DFT results

(001) rock salt PbSe surface [Fm-3m, #225], 9.2 Å film
functional: PW91
VBM depth below vacuum: 4.41 eV

Pd2Si [P31m, #157], neutral interstitial hydrogen atom, 27-atom cell
functional: PBE
average DOS within approximately ±0.4 eV of the Fermi level: 0.152 states/eV per atom

(001) PdNiGe surface [P4/nmm, #129], 6.2 Å film
functional: PBEsol
electron work function: 4.49 eV

HfZrS4 [P-3m1, #164], substitutional phosphorus on the sulfur site (next to 3 Hf), under +1.5% of biaxial strain in the (0001) plane, 1 in 16
functional: LDA
remark: doubtful: it includes the strain energy of another functional's geometry
substitution energy: 2.68 eV

InAl2Sb3 [P3m1, #156]
functional: PBE
mean atomic volume: 31.9 Å³/atom

YBiSSe2 [R3m, #160]
functional: PBE+D3(BJ)
hole effective mass (harmonic mean over directions): 0.828 mₑ

(001) scheelite-type ZrGeO4 surface, 7.9 Å film
functional: PET-OMAD-S+D3(BJ) (machine-learned potential)
surface energy: 1.46 J m⁻²

(001) rutile HfO2 surface, 8.0 Å film
functional: r²SCAN
E_vac − E_CBM: 1.59 eV
experimental value: HfO2 (phase not stated): electron affinity = 2.5 eV

BiSb3Te6, sheet
functional: LDA
E_vac − E_CBM: 4.48 eV

chalcopyrite CuAlS2
functional: LDA
remark: doubtful: it includes the strain energy of another functional's geometry
formation energy per atom: -0.97 eV per atom

(10-10) Pb4S3Se surface [R-3m, #166], 4.9 Å film
functional: PBE
surface energy: 0.23 J m⁻²

NiCuAl [P3m1, #156], neutral vacancy on the nickel sublattice, 27-atom cell, from the pure elements
functional: PET-OMat-S (machine-learned potential)
energy of formation: 1.42 eV